Formula & Case & Functional & Remark & Result \\
\hline
amorphous InGaZnO4 cooled from the melt at 270 K/ps & Ga atom (bonded to 4 O; 3.40 Å from the defect) at an O vacancy (charge +2; the missing O was bonded to 1 In, 1 Ga and 2 Zn; nearest metals Ga at 2.2 Å, In at 2.4 Å, Zn at 2.7 Å, Zn at 2.9 Å and Ga at 3.3 Å) & r2SCAN & not checked against measurements; a learned potential made the glass; without the cell's charged background, about 0.2 eV higher per unit of positive charge; with the core hole its sign may differ & initial-state Ga 1s binding-energy shift (relative to its element's mean in the defect-free film) 0.15 eV; initial-state Ga 1s binding-energy shift (relative to the same atom without the defect) 0.15 eV \\
amorphous form of Ga2O3 & Ga atom (bonded to 4 O; 3.09 Å from the defect) at an O vacancy holding one H (charge +1; as H on metal; the missing O was bonded to 3 Ga; nearest metals Ga at 1.8 Å, Ga at 1.8 Å, Ga at 2.6 Å, Ga at 3.1 Å and Ga at 3.4 Å) & r2SCAN & not checked against measurements; a learned potential made the glass; without the cell's charged background, about 0.2 eV higher per unit of positive charge; with the core hole its sign may differ & initial-state Ga 1s binding-energy shift (relative to its element's mean in the defect-free film) 0.29 eV; initial-state Ga 1s binding-energy shift (relative to the same atom without the defect) 0.17 eV \\
a-GaZnO (Ga:Zn = 1:2) & Ga atom (neighbours O at 1.82, 1.84, 1.87 and 1.88 Å; nearest metal Zn at 2.85 Å), quenched sample no. 2, free of defects & r2SCAN & not checked against measurements; a learned potential made the glass & initial-state Ga 1s binding-energy shift (relative to its element's mean in the defect-free film) -0.35 eV \\